Calculated properties

Q: What does hybrid DFT (HSE06) give for Ca4SnPbTe6 in C2/m?
A: The calculated E_g is 1.81 eV.

Task: estimate the SevenNet-0 (machine-learned potential) result for Cu2CdGeS3Se in Cm.
Answer: bulk modulus 64 GPa

Q: What does DFT (PBEsol) give for Ru6Ge2Si in P-6?
A: The mass density is 10.40 g/cm³, the average nearest-neighbour interatomic distance is 2.403 Å, the a is 6.135 Å, the lattice parameter c is 3.819 Å and the average distance from the Ru site to the atoms in its nearest-neighbour shell is 2.669 Å.

Task: estimate the HISS result for Al4InP4Sb in I-4.
Answer: m_h* (harmonic average over directions) 0.321 m₀, isotropic shear modulus μ (Hill approximation) 47.21 GPa, E_VRH 119.2 GPa, elastic stiffness c11 136.6 GPa, elastic stiffness c12 51.50 GPa and elastic stiffness c13 62.10 GPa

Q: What does DFT (r2SCAN) give for MgYCuAsP in Cm?
A: The maximum phonon frequency at Γ (simulation cell) is 352.7 cm^-1 and the MgYCuP2–MgYCuAs2 mixing energy (P3m1 endmembers as reference) is 3.148 meV atom⁻¹.

Q: What does vdW-DF2 give for SrCaSn2Te4 in P2/m?
A: The electron band mass is 0.20 m₀.

Task: estimate the TM result for TlInSeBr6 in I-4.
Answer: calculated direct gap E_g,dir 1.654 eV

Q: What does r2SCAN+D3(BJ)-ATM give for ZrRhPdCu in Pmmm?
A: The density of states within about 0.2 eV of the Fermi energy is 0.206 states/eV per atom and the mean Fermi velocity ⟨v_F⟩ is 4.019 10⁵ m/s.

Task: estimate the hybrid DFT (HSE06) result for In3Ga2Al2N7 in I-4m2.
Answer: mass density 5.947 g/cm³, average nearest-neighbour interatomic distance 1.992 Å, a 3.292 Å, lattice parameter c 32.78 Å and ⟨d⟩ from the N site to its 4 NNs 2.024 Å

Q: What does HSEsol give for Ru4CoNi5 in P2/m?
A: The density of states within about 0.4 eV of the Fermi energy is 0.513 states/eV per atom, the DOS spin polarization near E_F is -6.50 % and the maximum local spin moment is 2.118 μ_B.

Task: estimate the DFT (r2SCAN) result for CaZn3Al4 in P4/mmm.
Answer: intrinsic resistivity at 300 K 10.3 uOhm cm

Task: estimate the DFT (r2SCAN) result for NaLiSn2Br6 in R3.
Answer: m_h* (harmonic average over directions) 1.133 m₀, isotropic shear modulus μ (Hill approximation) 4.19 GPa, E_VRH 10.96 GPa, elastic stiffness c11 16.75 GPa and elastic stiffness c12 9.90 GPa

Q: What does Stillinger-Weber (force field) give for Zn4SeS2Te in I-4?
A: The bulk modulus is 82 GPa.

Q: What does DFT (r2SCAN) give for Al5N4Sb in R3m?
A: The density of states within about 0.2 eV of the Fermi energy is 0.088 states/eV per atom.

Q: What does hybrid DFT (HSE06) give for Rb2NaTiOF5 in I4mm?
A: The calculated E_g is 6.07 eV.

Q: What does hybrid DFT (HSE06) give for VWIr2 in Cmmm?
A: The lowest zone-center optical phonon frequency (negative if imaginary) is 99.98 cm^-1.

Task: estimate the r2SCAN+rVV10+SOC result for PbCdS2 in R-3m.
Answer: cell volume per atom 22.9 Å^3/atom

Task: estimate the PET-OMat-S (machine-learned potential) result for TiRu5Si4 in P4/mmm (remark: without LO-TO splitting).
Answer: highest Γ-point phonon frequency 462 cm^-1

Task: estimate the DFT (PBEsol) result for Pd2Si in I4/mmm.
Answer: S-wave velocity of the polycrystalline material 2.401 km/s and θ_D from elastic constants 335.9 K
In experiments on Pd2Si (P-62m), the Debye temperature is 337 K (calorimetric, low-temperature specific heat).

Task: estimate the PBE0-1/3 result for Ca3ZnO4 in Cmmm.
Answer: calculated E_g 6.12 eV

Q: What does DFT (PBEsol) give for BaCaBi2O4I2 in Amm2 (+1% equibiaxial strain in (001))?
A: The lowest zone-center optical phonon frequency (negative if imaginary) is 42.38 cm^-1, the orientationally averaged electronic relative permittivity ε_r,∞ is 5.177 and the directionally averaged long-wavelength refractive index is 2.275.

Q: What does PET-OMAD-S (machine-learned potential) give for Al2B6N5P3 in P3m1?
A: The formation energy from the elements is -0.59 eV atom⁻¹.

Task: estimate the MACE-MPA-0 (machine-learned potential) result for Pd7Cd in Fm-3m (+1.2% axial strain in the [110] direction).
Answer: strain-induced change in total energy 0.785 meV atom⁻¹ and axial stress under uniaxial loading (tensile positive) 1.267 GPa

Task: estimate the DFT (r2SCAN) result for CuInSb in P3m1 (on the lattice of AuInSb).
Answer: ρλ perpendicular to the c-axis 10.68 10⁻¹⁶ Ω m² and bulk resistivity × MFP, c direction 11.04 10⁻¹⁶ Ω m²

Task: estimate the DFT (PBEsol) result for CrB-type VB in Cmcm (-1.6% uniaxial strain along [010]) (remark: without LO-TO splitting).
Answer: highest Γ-point phonon frequency 799 cm^-1

Q: What does DFT (r2SCAN) give for BaTa2O6 in P-31m (+1.5% biaxial strain in the (11-20) plane)?
A: The strain-induced change in total energy is 2.882 meV atom⁻¹ and the mean in-plane stress σ_∥ (positive = tensile) is 1.951 GPa.

Task: estimate the DFT (r2SCAN) result for Na3LuBrCl5 in P1.
Answer: cell volume per atom 26.7 Å^3/atom

Q: What does r2SCAN+D3(BJ)-ATM give for rhombohedral LaAlO3 in R-3c (-4.5% biaxial strain in the (0001) plane, other dimensions held) (remark: without LO-TO splitting)?
A: The highest Γ-point phonon frequency is 811 cm^-1.

Q: What does DFT (PBEsol) give for BaAg2Ga3 in P6/mmm (at the lattice parameters of BaAg2Sn3)?
A: The density of states within about 0.2 eV of the Fermi energy is 0.516 states/eV per atom, the direction-averaged Drude plasma frequency is 5.686 eV, the unscreened plasma energy in the basal plane is 5.388 eV, the c-axis unscreened plasma energy is 6.240 eV, the orientationally averaged ρλ figure of merit is 12.52 10⁻¹⁶ Ω m² and the ρλ perpendicular to the c-axis is 13.63 10⁻¹⁶ Ω m².

Q: What does hybrid DFT (HSE06) give for pyrite-type MgSe2 in Pa-3?
A: The calculated direct gap E_g,dir is 2.803 eV.

Task: estimate the PET-OMat-S (machine-learned potential) result for In3AlSbAs3 in Amm2.
Answer: cell volume per atom 29.7 Å^3/atom

Q: What does DFT (PBEsol) give for Al2PSb in I-42d?
A: The formation energy from the elements is -0.32 eV atom⁻¹.